Calculated properties

According to a learned potential, which relaxed it where DFT didn't, CuPt2La (No. 194) has a MLIP-relaxed volume of 19.60 Å³/atom, a formation energy from geometry optimization with a machine learning interatomic potential alone of -0.690 eV atom⁻¹ and a MLIP hull distance at the MLIP-optimized geometry of 129 meV per atom.
At the the learned potential PET-OMATPES, at its own relaxed structure and not DFT's level, Mg3Ni2H12 (P-4m2) shows a MLIP-relaxed volume of 7.41 Å³/atom, a formation energy from geometry optimization with a machine learning interatomic potential alone of -0.113 eV atom⁻¹ and a MLIP hull distance at the MLIP-optimized geometry of 66 meV per atom.
At the a learned potential, which relaxed it where DFT didn't level, Mn3Ca2Sr2O9 (No. 44) shows a MLIP-relaxed volume of 12.27 Å³/atom, a formation energy from geometry optimization with a machine learning interatomic potential alone of -2.658 eV atom⁻¹ and a MLIP hull distance at the MLIP-optimized geometry of 48 meV per atom.
According to a learned potential, which relaxed it where DFT didn't, Cr2SBr2 (No. 15) has a MLIP-relaxed volume of 22.51 Å³/atom, a formation energy from geometry optimization with a machine learning interatomic potential alone of -0.806 eV atom⁻¹ and a MLIP hull distance at the MLIP-optimized geometry of 89 meV per atom.
According to the learned potential PET-MAD, at its own relaxed structure and not DFT's, CuPbTlO2 (No. 2) has a MLIP-relaxed volume of 19.74 Å³/atom, a formation energy from geometry optimization with a machine learning interatomic potential alone of -0.812 eV atom⁻¹ and a MLIP hull distance at the MLIP-optimized geometry of 43 meV per atom.
According to a learned potential, which relaxed it where DFT didn't, BeB2O4 (No. 15) has a MLIP-relaxed volume of 9.19 Å³/atom, a formation energy from geometry optimization with a machine learning interatomic potential alone of -2.801 eV atom⁻¹ and a MLIP hull distance at the MLIP-optimized geometry of 29 meV per atom.
According to the learned potential PET-MAD, at its own relaxed structure and not DFT's, LaAgCsCl5 (No. 74) has a MLIP-relaxed volume of 28.71 Å³/atom, a formation energy from geometry optimization with a machine learning interatomic potential alone of -2.099 eV atom⁻¹ and a MLIP hull distance at the MLIP-optimized geometry of 54 meV per atom.
According to a learned potential, which relaxed it where DFT didn't, Mn2Cu3Cs2F12 (No. 2) has a MLIP-relaxed volume of 16.82 Å³/atom, a formation energy from geometry optimization with a machine learning interatomic potential alone of -2.386 eV atom⁻¹ and a MLIP hull distance at the MLIP-optimized geometry of 91 meV per atom.
According to a learned potential, which relaxed it where DFT didn't, ZnCoSe2O6 (P21/c) has a MLIP-relaxed volume of 11.21 Å³/atom, a formation energy from geometry optimization with a machine learning interatomic potential alone of -1.224 eV atom⁻¹ and a MLIP hull distance at the MLIP-optimized geometry of 17 meV per atom.
According to the learned potential PET-MAD, at its own relaxed structure and not DFT's, Au3Pt (No. 166) has a MLIP-relaxed volume of 17.03 Å³/atom, a formation energy from geometry optimization with a machine learning interatomic potential alone of 0.016 eV atom⁻¹ and a MLIP hull distance at the MLIP-optimized geometry of 16 meV per atom.
At the a learned potential, which relaxed it where DFT didn't level, Gd3Ni3Ir10B2 (P3m1) shows a MLIP-relaxed volume of 15.21 Å³/atom, a formation energy from geometry optimization with a machine learning interatomic potential alone of -0.462 eV atom⁻¹ and a MLIP hull distance at the MLIP-optimized geometry of 54 meV per atom.
According to a learned potential, which relaxed it where DFT didn't, InCu2RbSe3 (No. 131) has a MLIP-relaxed volume of 25.34 Å³/atom, a formation energy from geometry optimization with a machine learning interatomic potential alone of -0.584 eV atom⁻¹ and a MLIP hull distance at the MLIP-optimized geometry of 143 meV per atom.
At the the learned potential PET-OMATPES, at its own relaxed structure and not DFT's level, MnZnSn (P4/nmm) shows a MLIP-relaxed volume of 18.53 Å³/atom, a formation energy from geometry optimization with a machine learning interatomic potential alone of -0.089 eV atom⁻¹ and a MLIP hull distance at the MLIP-optimized geometry of 37 meV per atom.
At the a learned potential, which relaxed it where DFT didn't level, Ir2BeSi (Pmn21) shows a MLIP-relaxed volume of 12.45 Å³/atom, a formation energy from geometry optimization with a machine learning interatomic potential alone of -0.497 eV atom⁻¹ and a MLIP hull distance at the MLIP-optimized geometry of 206 meV per atom.
According to the learned potential PET-OMATPES, at its own relaxed structure and not DFT's, Ni9Ti8Si2 (No. 187) has a MLIP-relaxed volume of 12.81 Å³/atom, a formation energy from geometry optimization with a machine learning interatomic potential alone of -0.527 eV atom⁻¹ and a MLIP hull distance at the MLIP-optimized geometry of 26 meV per atom.
At the a learned potential, which relaxed it where DFT didn't level, ReNaO3 (No. 167) shows a MLIP-relaxed volume of 11.12 Å³/atom, a formation energy from geometry optimization with a machine learning interatomic potential alone of -1.775 eV atom⁻¹ and a MLIP hull distance at the MLIP-optimized geometry of 4 meV per atom.
According to a learned potential, which relaxed it where DFT didn't, Zn3PtPdBa (No. 187) has a MLIP-relaxed volume of 19.30 Å³/atom, a formation energy from geometry optimization with a machine learning interatomic potential alone of -0.540 eV atom⁻¹ and a MLIP hull distance at the MLIP-optimized geometry of 40 meV per atom.
At the the learned potential PET-OMATPES, at its own relaxed structure and not DFT's level, Mn2SiO4 (No. 122) shows a MLIP-relaxed volume of 12.27 Å³/atom, a formation energy from geometry optimization with a machine learning interatomic potential alone of -2.423 eV atom⁻¹ and a MLIP hull distance at the MLIP-optimized geometry of -15 meV per atom.
At the a learned potential, which relaxed it where DFT didn't level, TaNCl2 (No. 44) shows a MLIP-relaxed volume of 20.79 Å³/atom, a formation energy from geometry optimization with a machine learning interatomic potential alone of -0.951 eV atom⁻¹ and a MLIP hull distance at the MLIP-optimized geometry of 386 meV per atom.
According to the learned potential PET-OMATPES, at its own relaxed structure and not DFT's, Eu2SiO4 (No. 36) has a MLIP-relaxed volume of 14.53 Å³/atom, a formation energy from geometry optimization with a machine learning interatomic potential alone of -3.135 eV atom⁻¹ and a MLIP hull distance at the MLIP-optimized geometry of 35 meV per atom.
At the the learned potential PET-MAD, at its own relaxed structure and not DFT's level, Cu4BiS4 (No. 166) shows a MLIP-relaxed volume of 18.34 Å³/atom, a formation energy from geometry optimization with a machine learning interatomic potential alone of -0.196 eV atom⁻¹ and a MLIP hull distance at the MLIP-optimized geometry of 107 meV per atom.
According to the learned potential PET-OMATPES, at its own relaxed structure and not DFT's, CsMnPd4Zn3 (Cm) has a MLIP-relaxed volume of 19.74 Å³/atom, a formation energy from geometry optimization with a machine learning interatomic potential alone of -0.262 eV atom⁻¹ and a MLIP hull distance at the MLIP-optimized geometry of 257 meV per atom.
According to the learned potential PET-MAD, at its own relaxed structure and not DFT's, PbTh2 (No. 129) has a MLIP-relaxed volume of 32.41 Å³/atom, a formation energy from geometry optimization with a machine learning interatomic potential alone of -0.367 eV atom⁻¹ and a MLIP hull distance at the MLIP-optimized geometry of 57 meV per atom.
At the a learned potential, which relaxed it where DFT didn't level, Sc2LiSbO6 (No. 4) shows a MLIP-relaxed volume of 11.18 Å³/atom, a formation energy from geometry optimization with a machine learning interatomic potential alone of -2.938 eV atom⁻¹ and a MLIP hull distance at the MLIP-optimized geometry of 29 meV per atom.